Calculated properties

At the harmonic transition-state theory on rev-vdW-DF2 level, the reaction H2* + O* → OH* + H* on Si-terminated hexagonal MoSi2(10-11) (remark: this method missed its lab check on barriers) shows a log10(k_f/s⁻¹) at 200 °C, per site at unit coverages of 1.8, a log10(k_f/s⁻¹) at 300 °C, per site at unit coverages of 3.1, a log10(k_f/s⁻¹) at 400 °C, per site at unit coverages of 4.0 and a base-10 logarithm of the per-site reverse rate constant in s⁻¹ at 300 °C and unit coverages of 2.8.